{"formula": "amorphous In-Zn oxide (In:Zn = 1:5)", "case": "Zn atom (bonded to 4 O; 3.78 Å from the defect) at interstitial H (charge -1; as a hydroxyl; nearest metals Zn at 2.4 Å, Zn at 2.4 Å, In at 2.6 Å, Zn at 2.7 Å and In at 2.9 Å)", "xc": "DFT-r2SCAN", "remark": "not checked against measurements; a learned potential made the glass; it may ionize in a larger cell; metals trap two of the electrons, and in HSE06 such forms are almost never as stable as charge +1; without the cell's charged background, about 0.2 eV higher per unit of positive charge; with the core hole its sign may differ", "Zn 1s BE shift (initial state only) vs. mean Zn BE of the defect-free film [eV]": -0.07, "initial-state ΔBE(Zn 1s) vs. the same atom without the defect [eV]": 0.12}
{"formula": "amorphous In-Zn oxide (In:Zn = 1:3)", "case": "Zn atom (neighbours O at 1.81, 1.90 and 1.92 Å; nearest metal Zn at 2.76 Å; 2.36 Å from the defect) at an O vacancy (charge +2; the missing O was bonded to 1 In and 3 Zn; nearest metals Zn at 2.4 Å, In at 2.4 Å, Zn at 2.5 Å, Zn at 2.7 Å and Zn at 2.9 Å)", "xc": "DFT-r2SCAN", "remark": "not checked against measurements; a learned potential made the glass; without the cell's charged background, about 0.2 eV higher per unit of positive charge; with the core hole its sign may differ", "Zn 1s BE shift (initial state only) vs. mean Zn BE of the defect-free film [eV]": 1.07, "initial-state ΔBE(Zn 1s) vs. the same atom without the defect [eV]": 1.35}
{"formula": "a-In–Ga–Zn–O with cation ratio In:Ga:Zn = 1:3:6", "case": "Zn atom (neighbours O at 1.95, 1.97, 2.00 and 2.01 Å; nearest metal Zn at 2.75 Å), quenched sample no. 6, free of defects", "xc": "DFT-r2SCAN", "remark": "not checked against measurements; a learned potential made the glass", "Zn 1s BE shift (initial state only) vs. mean Zn BE of the defect-free film [eV]": 0.13}
{"formula": "amorphous In-Zn oxide (In:Zn = 1:2)", "case": "Zn atom (bonded to 6 O; to 5 O without the defect; 3.92 Å from the defect) at interstitial H (charge -1; as H on metal; nearest metals Zn at 1.7 Å, In at 2.0 Å, Zn at 2.7 Å, In at 2.8 Å and Zn at 2.9 Å)", "xc": "DFT-r2SCAN", "remark": "not checked against measurements; a learned potential made the glass; usually not the lowest form at this charge; includes a lasting rearrangement of the glass; without the cell's charged background, about 0.2 eV higher per unit of positive charge; with the core hole its sign may differ", "Zn 1s BE shift (initial state only) vs. mean Zn BE of the defect-free film [eV]": -0.30, "initial-state ΔBE(Zn 1s) vs. the same atom without the defect [eV]": -0.40}
{"formula": "amorphous In-Ga-Zn oxide (In:Ga:Zn = 2:1:2)", "case": "Zn atom (bonded to 4 O; 3.71 Å from the defect) at an O vacancy (charge +2; the missing O was bonded to 2 In, 1 Ga and 1 Zn; nearest metals Ga at 2.1 Å, Zn at 2.4 Å, In at 2.4 Å, In at 2.7 Å and Ga at 3.0 Å)", "xc": "DFT-r2SCAN", "remark": "not checked against measurements; a learned potential made the glass; includes a lasting rearrangement of the glass; without the cell's charged background, about 0.2 eV higher per unit of positive charge; with the core hole its sign may differ", "Zn 1s BE shift (initial state only) vs. mean Zn BE of the defect-free film [eV]": 0.42, "initial-state ΔBE(Zn 1s) vs. the same atom without the defect [eV]": 0.01}
{"formula": "amorphous Ga-Zn-O with Ga:Zn = 1:1", "case": "Zn atom (bonded to 4 O; 3.81 Å from the defect) at an O vacancy holding one H (charge -1; as H on metal; the missing O was bonded to 1 Ga and 2 Zn; nearest metals Zn at 1.5 Å, Zn at 2.1 Å, Ga at 2.7 Å, Ga at 2.9 Å and Ga at 3.4 Å)", "xc": "DFT-r2SCAN", "remark": "not checked against measurements; a learned potential made the glass; metals trap two of the electrons; without the cell's charged background, about 0.2 eV higher per unit of positive charge; with the core hole its sign may differ", "Zn 1s BE shift (initial state only) vs. mean Zn BE of the defect-free film [eV]": -0.01, "initial-state ΔBE(Zn 1s) vs. the same atom without the defect [eV]": -0.04}
{"formula": "amorphous Ga-Zn oxide (Ga:Zn = 1:5)", "case": "Zn atom (with a share of the trapped electrons; neighbours O at 1.94, 1.98 and 2.46 Å; nearest metal Ga at 2.42 Å; 1.51 Å from the defect) at an O vacancy with one H 2.8 Å away (charge -1; as H on metal; the missing O was bonded to 1 Ga and 2 Zn; the metals nearest to the vacant site are Zn at 1.5 Å, Ga at 1.6 Å, Zn at 1.9 Å, Zn at 3.2 Å and Zn at 3.5 Å)", "xc": "DFT-r2SCAN", "remark": "not checked against measurements; a learned potential made the glass; metals trap two of the electrons, and in HSE06 such forms are almost never as stable as charge +1; without the cell's charged background, about 0.2 eV higher per unit of positive charge; with the core hole its sign may differ", "Zn 1s BE shift (initial state only) vs. mean Zn BE of the defect-free film [eV]": 0.73, "initial-state ΔBE(Zn 1s) vs. the same atom without the defect [eV]": 0.77}
{"formula": "a-In–Ga–Zn–O with cation ratio In:Ga:Zn = 1:1:2", "case": "Zn atom (bonded to 4 O; 2.55 Å from the defect) at interstitial H (charge -1; as a hydroxyl; nearest metals Zn at 2.5 Å, Zn at 2.6 Å, Ga at 2.7 Å, In at 2.9 Å and Zn at 3.0 Å)", "xc": "DFT-r2SCAN", "remark": "not checked against measurements; a learned potential made the glass; metals trap two of the electrons, and in HSE06 such forms are almost never as stable as charge +1; includes a lasting rearrangement of the glass; without the cell's charged background, about 0.2 eV higher per unit of positive charge; with the core hole its sign may differ", "Zn 1s BE shift (initial state only) vs. mean Zn BE of the defect-free film [eV]": 0.59, "initial-state ΔBE(Zn 1s) vs. the same atom without the defect [eV]": 0.60}
{"formula": "a-In–Ga–Zn–O with cation ratio In:Ga:Zn = 2:1:3", "case": "Zn atom (bonded to 4 O; 3.25 Å from the defect) at interstitial H (charge +1; as a hydroxyl; nearest metals In at 2.5 Å, Zn at 2.6 Å, In at 2.6 Å, Zn at 2.7 Å and Zn at 2.8 Å)", "xc": "DFT-r2SCAN", "remark": "not checked against measurements; a learned potential made the glass; without the cell's charged background, about 0.2 eV higher per unit of positive charge; with the core hole its sign may differ", "Zn 1s BE shift (initial state only) vs. mean Zn BE of the defect-free film [eV]": 0.18, "initial-state ΔBE(Zn 1s) vs. the same atom without the defect [eV]": 0.02}
{"formula": "amorphous In-Zn-O with In:Zn = 2:1", "case": "Zn atom (bonded to 4 O; 3.11 Å from the defect) at an O vacancy (charge 0; the missing O was bonded to 3 In; nearest metals In at 1.6 Å, In at 2.0 Å, In at 2.4 Å, Zn at 3.1 Å and In at 3.5 Å)", "xc": "DFT-r2SCAN", "remark": "not checked against measurements; a learned potential made the glass; with the core hole its sign may differ", "Zn 1s BE shift (initial state only) vs. mean Zn BE of the defect-free film [eV]": 0.56, "initial-state ΔBE(Zn 1s) vs. the same atom without the defect [eV]": 0.26}
{"formula": "a-In–Ga–Zn–O with cation ratio In:Ga:Zn = 5:1:6", "case": "Zn atom (bonded to 5 O; 3.64 Å from the defect) at an O vacancy with one H 2.0 Å away (charge -1; as H on metal; the missing O was bonded to 1 In, 1 Ga and 1 Zn; the metals nearest to the vacant site are Zn at 1.6 Å, Ga at 1.7 Å, In at 2.3 Å, Zn at 3.4 Å and In at 3.4 Å)", "xc": "DFT-r2SCAN", "remark": "not checked against measurements; a learned potential made the glass; it may ionize in a larger cell; metals trap two of the electrons, and in HSE06 such forms are almost never as stable as charge +1; without the cell's charged background, about 0.2 eV higher per unit of positive charge; with the core hole its sign may differ", "Zn 1s BE shift (initial state only) vs. mean Zn BE of the defect-free film [eV]": -0.04, "initial-state ΔBE(Zn 1s) vs. the same atom without the defect [eV]": -0.02}
{"formula": "amorphous Ga-Zn oxide (Ga:Zn = 2:1)", "case": "Zn atom (bonded to 4 O; 3.74 Å from the defect) at interstitial H (charge -1; as H on metal; nearest metals Ga at 1.6 Å, Ga at 2.5 Å, Ga at 2.9 Å, Ga at 3.0 Å and Ga at 3.2 Å)", "xc": "DFT-r2SCAN", "remark": "not checked against measurements; a learned potential made the glass; usually not the lowest form at this charge; without the cell's charged background, about 0.2 eV higher per unit of positive charge; with the core hole its sign may differ", "Zn 1s BE shift (initial state only) vs. mean Zn BE of the defect-free film [eV]": 0.07, "initial-state ΔBE(Zn 1s) vs. the same atom without the defect [eV]": -0.25}
{"formula": "amorphous In-Zn oxide (In:Zn = 1:1)", "case": "Zn atom (bonded to 4 O; 2.66 Å from the defect) at an O vacancy holding one H (charge +1; as H on metal; the missing O was bonded to 3 In; nearest metals In at 1.9 Å, In at 2.3 Å, In at 2.6 Å, Zn at 3.3 Å and Zn at 3.3 Å)", "xc": "DFT-r2SCAN", "remark": "not checked against measurements; a learned potential made the glass; includes a lasting rearrangement of the glass; without the cell's charged background, about 0.2 eV higher per unit of positive charge; with the core hole its sign may differ", "Zn 1s BE shift (initial state only) vs. mean Zn BE of the defect-free film [eV]": 0.12, "initial-state ΔBE(Zn 1s) vs. the same atom without the defect [eV]": -0.12}
{"formula": "a-In–Ga–Zn–O with cation ratio In:Ga:Zn = 1:2:1", "case": "Zn atom (bonded to 4 O; 3.90 Å from the defect) at interstitial H (charge -1; as a hydroxyl; nearest metals In at 2.5 Å, Zn at 2.6 Å, In at 2.7 Å, In at 2.7 Å and Zn at 2.8 Å)", "xc": "DFT-r2SCAN", "remark": "not checked against measurements; a learned potential made the glass; it may ionize in a larger cell; metals trap two of the electrons, and in HSE06 such forms are almost never as stable as charge +1; includes a lasting rearrangement of the glass; without the cell's charged background, about 0.2 eV higher per unit of positive charge; with the core hole its sign may differ", "Zn 1s BE shift (initial state only) vs. mean Zn BE of the defect-free film [eV]": 0.14, "initial-state ΔBE(Zn 1s) vs. the same atom without the defect [eV]": -0.07}
{"formula": "amorphous In-Ga-Zn oxide (In:Ga:Zn = 1:1:4)", "case": "Zn atom (bonded to 4 O; 3.16 Å from the defect) at interstitial H (charge +1; as a hydroxyl; nearest metals Zn at 2.4 Å, Zn at 2.4 Å, Zn at 2.5 Å, Zn at 2.7 Å and In at 2.7 Å)", "xc": "DFT-r2SCAN", "remark": "not checked against measurements; a learned potential made the glass; without the cell's charged background, about 0.2 eV higher per unit of positive charge; with the core hole its sign may differ", "Zn 1s BE shift (initial state only) vs. mean Zn BE of the defect-free film [eV]": -0.13, "initial-state ΔBE(Zn 1s) vs. the same atom without the defect [eV]": -0.16}
{"formula": "a-In–Ga–Zn–O with cation ratio In:Ga:Zn = 1:4:1", "case": "Zn atom (neighbours O at 1.91, 2.23 and 2.26 Å; H at 1.73 Å; nearest metal Ga at 2.91 Å; 1.73 Å from the defect) at an O vacancy holding two H (charge 0; as two H on metals; the missing O was bonded to 1 In, 1 Ga and 1 Zn; nearest metals Zn at 2.1 Å, Ga at 2.2 Å, In at 2.6 Å, Ga at 2.8 Å and Zn at 3.1 Å)", "xc": "DFT-r2SCAN", "remark": "not checked against measurements; a learned potential made the glass; with the core hole its sign may differ", "Zn 1s BE shift (initial state only) vs. mean Zn BE of the defect-free film [eV]": 0.85, "initial-state ΔBE(Zn 1s) vs. the same atom without the defect [eV]": 0.35}